Simulation summary

triclinic C6H6N4O4 [P-1, #2]; r²SCAN+rVV10 shifted to the HSE06 gap; refractive index at 589 nm (perpendicular to the bc plane) 1.58; refractive index at 589 nm (at 5° from b) 2.23; refractive index at 589 nm (nearly perpendicular to the ab plane) 3.11
monoclinic NaAlMo2O8 (sodium aluminum molybdate) [C2/c, #15]; r²SCAN shifted to the HSE06 gap; refractive index at 589 nm (nearly perpendicular to the bc plane) 1.93; refractive index at 589 nm (along b) 1.95; refractive index at 589 nm (at 3° from c) 1.97
rhombohedral Bi1 Ni2 O6 Sm1 [R3, #146]; r²SCAN+U shifted to the HSE06 gap; refractive index at 589 nm (across c) 2.51; refractive index at 589 nm (along c) 2.33
NdTmS3 [P21/m]; r²SCAN shifted to the HSE06 gap; refractive index at 589 nm (at 24° from c) 2.76; refractive index at 589 nm (along b) 2.78; refractive index at 589 nm (at 12° from a) 2.80
BaGeP2 [I-42d]; r²SCAN+rVV10 shifted to the HSE06 gap; refractive index at 589 nm (across c) 3.80; refractive index at 589 nm (along c) 3.45
orthorhombic Bi2 Ca1 O5 [Pbca, #61]; r²SCAN shifted to the HSE06 gap; refractive index at 589 nm (along a) 2.43; refractive index at 589 nm (along b) 2.49; refractive index at 589 nm (along c) 2.30
CaAcAsH2 [Cmcm]; r²SCAN shifted to the HSE06 gap; refractive index at 589 nm (along a) 3.52; refractive index at 589 nm (along b) 3.68; refractive index at 589 nm (along c) 3.45
triclinic Cr2 O24 P6 Sn1 Ti3 [P1, #1]; r²SCAN+U shifted to the HSE06 gap; refractive index at 589 nm (at 34° from a) 1.71; refractive index at 589 nm (at 36° from c) 1.81; refractive index at 589 nm (at 54° from c) 1.83
rhombohedral Al2 Te6 Zn3 [R3, #146]; r²SCAN+rVV10 shifted to the HSE06 gap; refractive index at 589 nm (across c) 2.96; refractive index at 589 nm (along c) 3.01
CsNaMgTe2 [C2/m]; r²SCAN+rVV10 shifted to the HSE06 gap; refractive index at 589 nm (at 3° from a) 2.23; refractive index at 589 nm (nearly perpendicular to the ab plane) 2.26; refractive index at 589 nm (along b) 2.27
orthorhombic Fr1 Hf1 K1 O3 [Cmcm, #63]; r²SCAN shifted to the HSE06 gap; refractive index at 589 nm (along a) 1.79; refractive index at 589 nm (along b) 1.86; refractive index at 589 nm (along c) 1.84
orthorhombic In3 P1 Te3 [Pmn2_1, #31]; r²SCAN+rVV10 shifted to the HSE06 gap; refractive index at 589 nm (along a) 3.52; refractive index at 589 nm (along b) 3.58; refractive index at 589 nm (along c) 3.85
rhombohedral Cl12 Co1 La7 [R-3, #148]; r²SCAN+rVV10 shifted to the HSE06 gap; refractive index at 589 nm (across c) 2.07; refractive index at 589 nm (along c) 1.96
monoclinic Rb3 Sr2 Te6 U1 [C2/m, #12]; r²SCAN+rVV10 shifted to the HSE06 gap; refractive index at 589 nm (at 33° from a) 2.27; refractive index at 589 nm (at 7° from c) 2.36; refractive index at 589 nm (at 32° from b) 2.59
monoclinic Br6 Ce1 Li3 [C2, #5]; r²SCAN+U shifted to the HSE06 gap; refractive index at 589 nm (nearly perpendicular to the ab plane) 1.71; refractive index at 589 nm (at 10° from a) 1.73; refractive index at 589 nm (along b) 1.74
monoclinic C6H8N4O2 [P2_1/c, #14]; r²SCAN+rVV10 shifted to the HSE06 gap; refractive index at 589 nm (at 18° from a) 0.64; refractive index at 589 nm (along b) 2.14; refractive index at 589 nm (at 20° from c) 3.75